Calculated properties

## interstitial C near the interface of SiO2 on 4H-SiC(11-20), 0.7 Å into the 4H-SiC from interface 2, bonded to 1 C + 3 Si at charge +2, bonded to 1 C + 3 Si at charge -2
HSE06 results
remark: one site in one model; a metastable level; includes a wider rearrangement of the stack; the defect moves or rebonds away from this site; not converged with the cell's size; this method missed its lab check
fixed-geometry -1 → -2 level above the valence-band edge of 4H-SiC: 2.63 eV
ionic relaxation energy in charge state -2 after a vertical transition from charge state -1: 0.57 eV
fixed-geometry -2 → -1 level above the valence-band edge of 4H-SiC: 1.49 eV
ionic relaxation energy in charge state -1 after a vertical transition from charge state -2: 0.57 eV
ΔQ between the relaxed geometries of charge states -1 and -2: 1.5 amu^½ Å